First-principles data

the PbSnSeTe(11-20) surface in R3m, no. 160 (8.8 Å thick film) was studied in HSE06@PBE, where its electron affinity equals 3.63 eV.

Within GGA-PBE, the InGa2SbAs2(11-20) surface in P3m1, no. 156 (4.3 Å thick film) is found to have an electron affinity of 3.75 eV.

Within DFT-LDA, the ordered In0.5Al0.5N(11-20) surface in P3m1, no. 156 (8.3 Å thick film) is found to have an electron affinity of 4.50 eV.

the ordered Sn0.5Si0.5O2(010) surface in P21212, no. 18 (7.4 Å thick film) was studied in r²SCAN, where its electron affinity equals 5.05 eV.

The (001) surface of perovskite MgGeO3 in Pnma (7.4 Å film) was studied in r²SCAN, where its electron affinity equals 4.58 eV.

Within GGA-PBE, the Cs3CoF6(110) surface in Fm-3m, no. 225 (10.2 Å thick film) (remark: not the ground state; doubtful: the run may have ended in a false, metastable or unconverged electronic or spin state) is found to have an electron affinity of 4.46 eV.

An ultrathin sheet of CdI2-type tin(IV) selenide (3-layer) was studied in DFT-LDA, where its electron affinity equals 5.59 eV. Experiment gives SnSe2 (P-3m1) an electron affinity of 5.18 eV (n-type).

An ultrathin sheet of rucklidgeite (PbBi2Te4) in R-3m, no. 166 (1 layer thick) was studied in GGA-PBE, where its electron affinity equals 3.69 eV.